Computed values

methylated amorphous SiO2 (a model of SiOCH), with 2.8 Si-CH3 and 1.4 OH per nm², reaction [C4H12NSi]* + Ru(dmbd)(CO)3 → [C4H12NSi]Ru(dmbd)(CO)2* + CO (Ru(dmbd)(CO)3 = tricarbonyl(2,3-dimethylbutadiene)ruthenium) at a full inhibitor layer of bis(dimethylamino)dimethylsilane (bound by SiMe2(NMe2)2 + H* → SiC4H12N* + C2H7N; 0.7 per nm²), 1.45 nm² cell, gas at 10 Pa | transition-state theory on rev-vdW-DF2//r²SCAN+rVV10 (remark: not checked against measurements; an unconfirmed saddle; one patch of a glass that a learned potential made; the slab may have a lower form; with estimated vibrations) | Arrhenius activation energy of the reaction from the adsorbed state (250 °C) 1.69 eV | log10 of the rate constant of the reaction from the adsorbed state in s⁻¹ (250 °C) -4.4 | log10 of the reverse rate constant in s⁻¹ (250 °C) 8.3 | log10 of the reaction probability per collision (250 °C) -18.7